HfTi5N5 [C2/m]
functional: r²SCAN
σ_abs/V for a small spherical nanoparticle in water at λ = 400–700 nm: 25 μm²/μm³
σ_abs/V for a small spherical nanoparticle in water at λ = 700–1350 nm: 4.2 μm²/μm³

Na3LiSn2O6 [C2/m]
functional: HSE
calculated energy band gap: 4.49 eV

K3PuP2S8 [P21/c]
functional: r²SCAN+rVV10
hole effective mass along a: 6.9 mₑ

Sr4YbF10 [I4/mmm]
functional: HSE
calculated smallest direct gap: 2.30 eV
calculated E_gap with SO coupling: 1.63 eV
calculated direct band gap with SOC: 1.66 eV